DFT results

| Formula | Space group | System | Method | Remark | Result |
|---|---|---|---|---|---|
| Ir3Cu | R-3m | - | MACE-MPA-0 (machine-learned potential) | - | formation energy 0.06 eV per atom |
| PdAg | P-6m2 | - | RPA@r2SCAN | - | formation energy -0.07 eV per atom |
| Sr2CaAu3Si6 | No. 12 | - | HSE06 | - | volume 21.2 Å³ per atom |
| In2BiSb | P4mm | - | BEEF-vdW | - | volume 31.6 Å³ per atom |
| ordered Nb0.75Ta0.25Mo | No. 123 | - | PET-MAD-S 1.6 (machine-learned potential) | - | elastic constant C44 52.60 GPa; Poisson's ratio (Hill average) 0.317; longitudinal speed of sound in a polycrystal 4.864 km/s; transverse speed of sound in a polycrystal 2.516 km/s; elastic Debye temperature 327.2 K |
| ordered Ta0.5Nb0.5F4 | No. 65 | - | HSE06+D3(BJ) | doubtful | mean electron effective mass 0.84 electron masses |
| Cu2MnGeS2Te2 | Fmm2 | - | PBEsol | - | formation energy -0.18 eV per atom |
| Hf4ZrTiN4 | No. 10 | - | SevenNet-0 (machine-learned potential) | - | bulk modulus 197 GPa |
| ordered Cd0.4Zn0.6O | No. 8 | -1.2% uniaxial strain along [100] | PBEsol | - | energy relative to the unstrained cell 0.688 meV/atom; uniaxial stress, positive in tension -1.357 GPa |
| PbCdSnTe3 | No. 44 | - | PBEsol | - | lattice constant a 4.423 Å; lattice constant b 6.292 Å; lattice constant c 13.13 Å; density 7.462 g/cm³; mean distance to the nearest neighbour 3.052 Å |
| HfFeIrZn | No. 216 | - | PBEsol | - | net magnetic moment 0.19 μB per atom |
| Nb4Au | No. 12 | - | MACE-MPA-0 (machine-learned potential) | - | formation energy -0.04 eV per atom |
| AcCuOTe | No. 129 | - | SevenNet-0 (machine-learned potential) | - | lowest optical phonon at the zone centre (negative if imaginary) 23.52 cm⁻¹ |
| MgSe | R3m | - | PET-MAD-S 1.6 (machine-learned potential) | - | mean lattice thermal conductivity at 300 K 19.31 W/(m K); lattice thermal conductivity across the c axis at 300 K 19.88 W/(m K); lattice thermal conductivity along the c axis at 300 K 18.18 W/(m K); mean lattice thermal conductivity at 300 K with a single isotope of each element 21.23 W/(m K) |
| ZrTiAu | No. 107 | on the lattice of ZrTiPd | HSE06 | - | density of states within about 0.2 eV of the Fermi level 0.337 states/eV per atom; mean Fermi velocity 4.997 10⁵ m/s |
| AgZrSe2 | No. 164 | - | r2SCAN+D3(BJ) | - | calculated band gap 0.00 eV |